{"formula": "CaLa3Cd4Si4", "sg": "C2/m", "xc": "DFT (r2SCAN)", "volume per atom [Å³ per atom]": 25}
{"formula": "Na₂ThP₂", "sg": "P-3m1", "xc": "DFT (r2SCAN)", "volume per atom [Å³ per atom]": 25}
{"formula": "La3ZnN", "sg": "P4/mmm", "xc": "hybrid DFT (HSE06)", "calculated band-gap energy [eV]": 0.0}
{"formula": "Cu2ZnSiS2Te2", "sg": "C2", "xc": "vdW-DF-cx", "E_f [eV/atom]": -0.3}
{"formula": "CsSrInBr₆", "sg": "P312", "xc": "vdW-DF3-opt2", "E_f [eV/atom]": -1.7}
{"formula": "RbScHgBr₆", "sg": "P312", "xc": "MACE-MPA-0 (machine-learned potential)", "E_f [eV/atom]": -1.5}
{"formula": "Cu₂Si", "sg": "Immm", "xc": "vdW-DF2", "remark": "doubtful: it relaxed to a cell whose proportions differ from the given one's by over 8%", "incompressibility [GPa]": 78}
{"formula": "PtAl", "sg": "C2/m", "xc": "hybrid DFT (HSE06)", "remark": "doubtful: it includes the strain energy of another functional's geometry", "relative energy E_rel (reference: P213 structure) [meV atom⁻¹]": 75.85}
{"formula": "PtIr₂Cu₃", "sg": "P-6m2", "xc": "hybrid DFT (HSE06)", "volume per atom [Å³ per atom]": 13}
{"formula": "CdAl₂", "sg": "Fm-3m", "xc": "DFT (r2SCAN)", "lowest zone-center optical phonon frequency (negative if imaginary) [cm⁻¹]": 195.7}
{"formula": "Cs3SO4H", "sg": "P-43m", "xc": "mBJ", "calculated direct band gap [eV]": 5.556}
{"formula": "Ca₂PH", "sg": "P-3m1", "xc": "SCAN+rVV10", "E_f [eV/atom]": -0.8}
{"formula": "Sn₃Se₄", "sg": "Pbam", "xc": "PET-MAD-S 1.6 (machine-learned potential)", "remark": "doubtful: it relaxed to a cell whose proportions differ from the given one's by over 8%", "G_H [GPa]": 14.81, "aggregate Young's modulus Y (VRH) [GPa]": 36.29, "ν (Hill average)": 0.225, "longitudinal wave speed c_L in a polycrystal [km/s]": 2.816, "transverse wave speed c_T in a polycrystalline solid [km/s]": 1.677, "Debye characteristic temperature from elastic data [K]": 177.3}
{"formula": "L12 Pd3Sn", "sg": "Pm-3m", "case": "+0.75% biaxial strain in the (111) plane", "xc": "PET-OMAD-S (machine-learned potential)", "lowest zone-center optical phonon frequency (negative if imaginary) [cm⁻¹]": 108.7}
{"formula": "ScGa5N6", "sg": "P3m1", "case": "on the lattice of ScAl5N6", "xc": "hybrid DFT (HSE06)", "calculated band-gap energy [eV]": 3.8}
{"formula": "Sr4HfGe3O12", "sg": "P-1", "case": "on the lattice of Ca4HfGe3O12", "xc": "hybrid DFT (HSE06)", "calculated direct band gap [eV]": 4.823}
{"formula": "Sb4Se3", "sg": "R-3m", "case": "-1% uniaxial strain along [1-100]", "xc": "optPBE-vdW", "remark": "without LO-TO splitting", "highest phonon wavenumber at q = 0 (without LO–TO splitting) [cm⁻¹]": 188}
{"formula": "BaMg₂Cu", "sg": "R3m", "case": "on the lattice of BaMg2Au", "xc": "MS-PBEl", "average DOS within approximately ±0.2 eV of the Fermi level [states/eV per atom]": 0.679, "average electron speed at the Fermi level [10⁵ m/s]": 4.915}
{"formula": "Hg2Zn3S3Te2", "sg": "R3m", "case": "on the lattice of Cd2Zn3S3Te2", "xc": "DFT (PBEsol)", "remark": "without LO-TO splitting", "highest phonon wavenumber at q = 0 (without LO–TO splitting) [cm⁻¹]": 320}
{"formula": "Zr₂FeGe", "sg": "P2₁/m", "xc": "HSEsol", "remark": "doubtful: it relaxed to a cell whose proportions differ from the given one's by over 8%", "average DOS within approximately ±0.2 eV of the Fermi level [states/eV per atom]": 0.266}
{"formula": "CsGeSbI₆", "sg": "P312", "case": "at 3 GPa", "xc": "hybrid DFT (HSE06)", "remark": "without LO-TO splitting", "highest phonon wavenumber at q = 0 (without LO–TO splitting) [cm⁻¹]": 176}
{"formula": "SnC", "sg": "P3m1", "case": "+0.8% biaxial strain in the (0001) plane", "xc": "DFT (r2SCAN)", "remark": "doubtful", "mean clamped-ion dielectric constant": 9.555, "directionally averaged long-wavelength refractive index": 3.091}
{"formula": "TiNiCuSi₂", "sg": "I-4m2", "case": "on the lattice of ZrNiCuSi2", "xc": "SG4", "average DOS within approximately ±0.2 eV of the Fermi level [states/eV per atom]": 0.380}
{"formula": "Cu₃C", "sg": "P6₃22", "xc": "DFT (PBEsol)", "average DOS within approximately ±0.2 eV of the Fermi level [states/eV per atom]": 0.659, "G_H [GPa]": 16.37, "aggregate Young's modulus Y (VRH) [GPa]": 47.38, "elastic stiffness c11 [GPa]": 190.8, "elastic stiffness c12 [GPa]": 163.0, "elastic stiffness c13 [GPa]": 128.4}